## GaAs₀.₁₁₁Sb₀.₈₈₉ (#216), statistically disordered mixed crystal
r²SCAN+rVV10 results
formation energy from the elements: -0.22 eV per atom

## Ti₀.₇₆₂Sn₀.₂₃₈O₂ (#136), statistically disordered mixed crystal
r2SCAN results
formation energy from the elements: -2.95 eV per atom

## Ga₀.₀₃₆B₀.₉₆₄As (#216), statistically disordered mixed crystal
r2SCAN results
formation energy from the elements: -0.09 eV per atom

## ZnO0.938Te0.062 (P63mc), random alloy
r2SCAN results
formation energy from the elements: -1.50 eV per atom

## Hf₀.₀₇₁Ge₀.₉₂₉O₂ (#136), statistically disordered mixed crystal
r2SCAN results
formation energy from the elements: -1.93 eV per atom

## AgGa₃As₂Se₂ (#115)
r2SCAN results
formation energy from the elements: -0.48 eV per atom

## Nb₀.₇₆₇Ta₀.₂₃₃N (#187), statistically disordered mixed crystal
r2SCAN results
formation energy from the elements: -1.33 eV per atom

## Li3Sr3Ni4N4 (Immm)
r2SCAN results
formation energy from the elements: -0.57 eV per atom

## Gd₀.₅Sc₁.₅O₃ (#206), statistically disordered mixed crystal
r2SCAN results
formation energy from the elements: -3.79 eV per atom

## MoO₀.₅₁₃S₁.₄₈₇ (#160), statistically disordered mixed crystal
r²SCAN+rVV10 results
formation energy from the elements: -1.22 eV per atom

## Gd1.75La0.25Sn2O7 (Fd-3m), random alloy
r2SCAN results
formation energy from the elements: -2.80 eV per atom

## ordered TiSe₁.₅S₀.₅ (#164)
r²SCAN+rVV10 results
formation energy from the elements: -1.35 eV per atom